With r²SCAN, we obtain for hexagonal LaRh₆P₄ in P-6m2 a volume-normalized absorption cross section of a small nanosphere in water (400–700 nm) of 11 μm²/μm³ and a volume-normalized absorption cross section of a small nanosphere in water (700–1350 nm) of 4.7 μm²/μm³.
Calculations on hexagonal Ni₅CuGe₃ in P6₃/mcm with r²SCAN yield a D(EF) of 0.44 per eV per atom.